crystal & symmetry & method & remark & formation energy from the elements [eV per atom] \\
\hline
monoclinic Rb₂CaZn₂SeS₃ & Cm, #8 & PBEsol & - & -1.3 \\
orthorhombic Pt₄In & Imma, #74 & HSE06 & doubtful: it includes the strain energy of another functional's geometry & -0.4 \\
orthorhombic Y₄As₂PSb & Cmmm, #65 & r2SCAN & - & -1.7 \\
In3GaSe3S & Pmc21 & vdW-DF2 & doubtful: it includes the strain energy of another functional's geometry & -0.5 \\
HfTa2WC4 & Cm & r2SCAN+SOC & doubtful: it includes the strain energy of another functional's geometry & -0.6 \\
tetragonal AgCuTl₂Cl₆ & I4/mmm, #139 & r2SCAN & - & -0.9 \\
trigonal Rb₃RhCl₆ & P-3m1, #164 & rev-vdW-DF2 & doubtful: it includes the strain energy of another functional's geometry & -1.6 \\
monoclinic NbTi₂SiC₄ & Pm, #6 & HSE06 & doubtful: the cells may differ in a second way, such as a distortion that only some of them made, so their differences needn't come from the stated change & -0.2 \\
tetragonal ScPSe & P4/nmm, #129 & PET-OMat-S (machine-learned potential) & - & -1.2 \\
tetragonal Al₂SiS & I-42d, #122 & HSE06 & - & -0.4 \\
NaBa2Sr2Ta3O12 & Fmmm & HSE06 & - & -3.0 \\
cubic Ti₃VN₄ & Pm-3m, #221 & r2SCAN & - & -1.8 \\